Q: What does r2SCAN+rVV10 give for the MoN(101̄0)/ZrOS(100) interface?
A: The interface dipole barrier is 0.33 eV.

Task: estimate the r2SCAN+rVV10 result for the AuSn(101̄1)/cubic GeTe(100) interface.
Answer: interface dipole barrier -0.07 eV

Q: What does r2SCAN+rVV10 give for F-43m TiPtGe(100) on Fdd2 Ba3P4(110)?
A: The interface dipole barrier is 2.04 eV.

Q: What does r2SCAN+rVV10 give for the 2D heterostructure BiTeBr/Sb₂Te₃ (remark: unreliable, as it has next to no gap)?
A: The interfacial dipole step ΔV is 0.096 eV.

Task: estimate the r2SCAN+rVV10 result for the ZnSnAs₂(100)/CdSnAs₂(100) interface, lattice match 2.
Answer: interface dipole potential step 0.10 eV

Task: estimate the r2SCAN+rVV10 result for P6/mmm SrAg5(0001) on R-3c Al6Ge5(10-11).
Answer: interface dipole barrier -0.73 eV

Task: estimate the r2SCAN+rVV10 result for the InN(0001)A/Cd₂GeAs₄(100) interface.
Answer: interface dipole barrier 0.03 eV

Task: estimate the r2SCAN+rVV10 result for the Sr₃BiN(110)/Sb₂S₃(101) interface.
Answer: interface dipole barrier -2.39 eV

Q: What does r2SCAN+rVV10 give for the Gd₂O₃(110)/Sb₂TeSe₂(0001) interface?
A: The interface dipole barrier is -0.47 eV.

Q: What does r2SCAN+rVV10 give for the NdPt₂(100)/Ba₃P₄(110) interface?
A: The interface dipole barrier is 0.44 eV.

Task: estimate the r2SCAN+rVV10 result for the Pt(111)/trigonal GeO₂(101̄1) interface.
Answer: interface dipole barrier -0.32 eV

Task: estimate the r2SCAN+rVV10 result for the CaGeN₂(101)/SrGa₄O₇(100) interface.
Answer: interface dipole barrier -2.75 eV

Q: What does r2SCAN+rVV10 give for the 2D heterostructure Bi₂Se₃/PbI₂?
A: The interfacial dipole step ΔV is 0.087 eV.

Q: What does r2SCAN+rVV10 give for the Rh₂S₃(100)/Zn₂SnO₄(001) [spinel (100)] interface?
A: The interface dipole barrier is 0.47 eV.

Task: estimate the r2SCAN+rVV10 result for the BiPO₄(0001)/Sb₂TeSe₂(0001) interface.
Answer: interface dipole barrier 0.58 eV

Q: What does r2SCAN+rVV10 give for the 2D heterostructure SbI₃/Bi₂Te₂S?
A: The interfacial dipole step ΔV is -0.028 eV.

Task: estimate the r2SCAN+rVV10 result for the Pd₇Se₄(010)/MgTe₂(100) interface.
Answer: interface dipole barrier 0.48 eV

Task: estimate the r2SCAN+rVV10 result for the TbMg(110)/BaCu₂Se₂(001) interface.
Answer: interface dipole barrier -0.55 eV

Task: estimate the r2SCAN+rVV10 result for the cubic PbTiO₃(100)/In₂Si₂O₇(110) interface.
Answer: interface dipole barrier -0.26 eV

Q: What does r2SCAN+rVV10 give for the Sb₂TeSe₂(0001)/hexagonal CdS(0001)A interface?
A: The interface dipole barrier is -0.58 eV.

Task: estimate the r2SCAN+rVV10 result for the YZn(110)/MgO(100) interface.
Answer: interface dipole barrier 1.95 eV

Q: What does r2SCAN+rVV10 give for F-43m InAs(110) on Pn-3m Cu2O(110)?
A: The interface dipole barrier is 0.18 eV.

Q: What does r2SCAN+rVV10 give for the Bi₂Sn₂O₇(110)/BeSe(110) interface?
A: The interface dipole barrier is -1.12 eV.

Q: What does r2SCAN+rVV10 give for the ThN(100)/Cu₃NbSe₄(100) interface?
A: The interface dipole barrier is -1.84 eV.

Task: estimate the r2SCAN+rVV10 result for the SrMg(110)/trigonal GeO₂(101̄1) interface.
Answer: interface dipole barrier -1.45 eV

Q: What does r2SCAN+rVV10 give for the IrO₂(101)/IrF₃(112̄0) interface?
A: The interface dipole barrier is -1.77 eV.

Task: estimate the r2SCAN+rVV10 result for the Bi₄Ge₃O₁₂(100)/AlGa₃N₄(010) [wurtzite (11-20)] interface.
Answer: interface dipole barrier -0.37 eV

Q: What does r2SCAN+rVV10 give for the CuAlS₂(110)/Si(110) interface, lattice match 2?
A: The interface dipole potential step is -0.21 eV.

Q: What does r2SCAN+rVV10 give for the MoN(101̄0)/Cu₃NbS₄(100) interface?
A: The interface dipole barrier is -0.22 eV.

Task: estimate the r2SCAN+rVV10 result for Pnma LaInO3(100) on Cc BiScO3(010).
Answer: interface dipole barrier 0.28 eV

Task: estimate the r2SCAN+rVV10 result for the CdSnP₂(101)/ZnGeAs₂(101) interface, lattice match 3.
Answer: interface dipole potential step -0.49 eV

Q: What does r2SCAN+rVV10 give for Bi2Te3 on Sb2Te3 (remark: unreliable, as it has next to no gap)?
A: The interfacial dipole step ΔV is 0.014 eV.